Computed values

[ωB97X-D3(BJ)] gaseous Fe(C2H4)(CO)4, name: tetracarbonyl(ethylene)iron: Hirshfeld charge on Fe = -0.04 e, Hirshfeld charge of the ethene ligand = -0.04 e, lowest carbonyl ligand Hirshfeld charge q(CO) = -0.01 e, most positive Hirshfeld fragment charge of any coordinated CO = 0.06 e
[ωB97X-D3(BJ)] gaseous FeOBr⁻, quintet, anion of: bromooxoiron: Hirshfeld charge on Fe = 0.10 e, Hirshfeld charge on O = -0.64 e, Hirshfeld charge on Br = -0.47 e, unpaired spin population on iron from Hirshfeld analysis = 3.54, unpaired spin population on oxygen from Hirshfeld analysis = 0.37, unpaired spin population on bromine from Hirshfeld analysis = 0.08
[ωB97X-D3(BJ)] gaseous FeCp(NH2)⁻, quartet, anion of: amido(cyclopentadienyl)iron: Hirshfeld charge on Fe = -0.01 e, Hirshfeld charge on the Cp ligand = -0.58 e, stockholder (Hirshfeld) charge on the amido ligand = -0.41 e, unpaired spin population on iron from Hirshfeld analysis = 2.88, Cp spin population (Hirshfeld) = 0.06, Hirshfeld spin population on the NH2 ligand = 0.06
[ωB97X-D3(BJ)] gaseous Fe(C2Me2)(CO)3, name: (2-butyne)tricarbonyliron: Hirshfeld charge on Fe = 0.02 e, Hirshfeld charge on the 2-butyne ligand = -0.01 e, lowest carbonyl ligand Hirshfeld charge q(CO) = -0.01 e, most positive Hirshfeld fragment charge of any coordinated CO = 0.00 e
[ωB97X-D3(BJ)] gaseous FeCp, name: (cyclopentadienyl)iron (remark: a ground state's spin is unsure): Hirshfeld charge on Fe = 0.16 e, Hirshfeld charge on the Cp ligand = -0.16 e, unpaired spin population on iron from Hirshfeld analysis = 4.64, Cp spin population (Hirshfeld) = 0.36
[ωB97X-D3(BJ)] gaseous FeH(CO)2, name: dicarbonylhydridoiron (remark: a ground state's spin is unsure): Hirshfeld charge on Fe = 0.14 e, Hirshfeld charge on H = -0.20 e, lowest carbonyl ligand Hirshfeld charge q(CO) = 0.02 e, most positive Hirshfeld fragment charge of any coordinated CO = 0.04 e, unpaired spin population on iron from Hirshfeld analysis = 3.00, unpaired spin population on hydrogen from Hirshfeld analysis = 0.02
[ωB97X-D3(BJ)] gaseous FeH(CO)3, name: tricarbonylhydridoiron: Hirshfeld charge on Fe = 0.05 e, Hirshfeld charge on H = -0.08 e, lowest carbonyl ligand Hirshfeld charge q(CO) = -0.01 e, most positive Hirshfeld fragment charge of any coordinated CO = 0.02 e, unpaired spin population on iron from Hirshfeld analysis = 1.12, unpaired spin population on hydrogen from Hirshfeld analysis = -0.02